| compound | space group | system | functional | remark | result |
|---|---|---|---|---|---|
| non-crystalline In–Ga–Zn oxide with [In]:[Ga]:[Zn] = 1:1:2 | - | In atom (with a share of the trapped electrons; neighbours O at 2.11, 2.15, 2.42 and 2.63 Å; nearest metal Zn at 2.56 Å; 1.63 Å from the defect) at an O vacancy (charge 0; the missing O was bonded to 1 In and 3 Zn; nearest metals In at 1.6 Å, Zn at 1.8 Å, Zn at 2.3 Å, Zn at 2.4 Å and Ga at 3.6 Å) | r²SCAN ΔSCF | not checked against measurements; a learned potential made the glass | In 3d chemical shift in binding energy, referenced to the average of all In sites in the defect-free film -0.09 eV |
| reaction TiF3Cl(g) + e⁻ → TiF3⁺(g) + Cl(g) + 2e⁻ | - | - | ωB97M-V//ωB97X-D3(BJ) | not checked against measurements | 0 K thermochemical limit for the reaction 13.37 eV |
| amorphous InGaZnO4 (cooled at 270 K/ps) | - | In atom (bonded to 6 O; 3.58 Å from the defect) at interstitial H (charge +1; as a hydroxyl; nearest metals Zn at 2.4 Å, In at 2.6 Å, Ga at 2.6 Å, In at 2.8 Å and In at 2.9 Å) | r2SCAN meta-GGA | such values missed their lab check, which had only other elements; a learned potential made the glass | ¹¹⁵In C_Q -93 MHz; asymmetry parameter η of the electric field gradient tensor 0.26 |
| tetragonal (P42/nmc) ZrO2 with Ga on 6.25% of the cation sites and compensating vacancies on 1.56% of the O sites | - | clamped to the polar phase's (111) plane at +3% biaxial strain, in its own lowest orientation, one quasi-random Zr30Ga2O63 cell | DFT-LDA | the same calculation in r2SCAN+rVV10 missed its lab check; the tetragonal cell is distorted, and is tetragonal only on average | ⟨ε^S⟩, static relative permittivity 38.3; strain-clamped static relative permittivity normal to the film, c axis at about 55° to the normal 28.6; minimum principal value of the static relative permittivity tensor at fixed strain 20.0; intermediate principal component of the static permittivity tensor (clamped) 36.4; largest principal low-frequency dielectric constant, clamped (fixed strain) 58.5 |
| alpha-aluminum(III) oxide | R-3c | substitutional ruthenium impurity at the aluminum site, net spin 1 μB at charge -2 and 2 μB at charge -3, in a metastable form at charge -2 | HISS | one charge is never the lowest (negative U); such values missed their lab check | Franck–Condon relaxation energy in charge state -2 after a vertical transition from charge state -3 1.87 eV; Huang–Rhys factor in charge state -2, starting from the geometry of charge state -3 51; effective harmonic phonon energy of the q = -2 potential energy curve in the -2/-3 configuration coordinate diagram 31 meV; Franck–Condon relaxation energy in charge state -3 after a vertical transition from charge state -2 1.99 eV; Huang–Rhys factor in charge state -3, starting from the geometry of charge state -2 57; effective harmonic phonon energy of the q = -3 potential energy curve in the -2/-3 configuration coordinate diagram 30 meV |
| wurtzite GaN | P63mc | vacancy of Ga next to a vacancy of N, net spin 0 μB at charge 0 and 1 μB at charge -1 | DD-r²SCAN | - | acceptor level (−1/0) above E_v 1.71 eV; acceptor level (−1/0) below E_c 1.98 eV |
| monoclinic hafnium(IV) oxide | P21/c | vacant hafnium site, net spin 0 μB at charge -2 and 1 μB at charge -3, in a metastable form at charge -2 | HSE06 hybrid DFT | one charge is never the lowest (negative U); the carrier changes its orbital on the way; one vibration describes it poorly; the host also self-traps holes; such barriers missed their lab check, and real ones can be far lower | hole capture barrier E_b (classical, CCD, initial charge state q = -3) 0.14 eV |
| the aqueous cleavage of the Si-O bond of Si(OH)3-OSO2OH (a cluster model of SiO2 in sulfuric acid) by water | - | 3 further explicit waters, in pure water, associative path | PBE0-D3(BJ)/SMD//B3LYP-D4 | this method missed its lab check; the change with temperature is unreliable | log10(k_Eyring/s⁻¹) per bond at 80 °C in pure water 6.7; log10(k_Eyring/s⁻¹) per bond at 160 °C in pure water 7.7 |
| SiHI2* → SiHI* + I* on Co/Si-terminated CoSi(100) | - | - | r²SCAN+rVV10//rev-vdW-DF2 | the same calculation in rev-vdW-DF2 missed its lab check; the slab's lower magnetic state isn't used | activation energy from the adsorbed reactant 0.20 eV |
| lead monotelluride (PbTe) | Fm-3m | cleavage fracture on (100) planes, cut between atomic planes 3.27 Å apart, with Pb and Te outermost on both sides | r2SCAN meta-GGA | - | rigid decohesion energy at an opening of 1.4 Å 0.411 J m⁻²; rigid decohesion energy at an opening of 1.9 Å 0.478 J m⁻²; rigid decohesion energy at an opening of 2.6 Å 0.521 J m⁻²; rigid decohesion energy at an opening of 3.6 Å 0.540 J m⁻²; unrelaxed cleavage energy at full separation 0.546 J m⁻² |
| substitutional nitrogen impurity (N_O) in an amorphous oxide of In and Ga in the atomic ratio 1:5 | - | at an O site originally bonded to Ga at 1.84 Å, Ga at 1.84 Å, Ga at 1.92 Å | HSE06 hybrid DFT | a learned potential made the glass; not checked against measurements, and a related check on crystals missed; a single hole may be bound too weakly; one site in one model; includes a lasting rearrangement of the glass | donor level (0/+1) below E_c 0.88 eV; donor level (0/+1) above E_v 2.33 eV |
| non-crystalline In–Ga–Zn oxide with [In]:[Ga]:[Zn] = 1:3:2 | - | O atom (neighbours Ga at 1.84 Å (which has 4 O), Ga at 1.88 Å (5 O), In at 2.15 Å (6 O)), defect-free, quenched sample 3, 1 eV broadening, energy scale calibrated to ZnO's measured peak | LAK with a full core hole on r²SCAN geometries | such values missed their lab check; a learned potential made the glass | leading-edge position of the O K-edge XAS at σ_abs = 0.25 Mb 532.32 eV; O K-edge XAS intensity-weighted average energy (IWAE, 528–548 eV) 538.76 eV; E_peak (O K-edge XAS, peak 1 of 2) 533.8 eV; O K-edge XAS peak position (peak 2 of 2) 538.0 eV |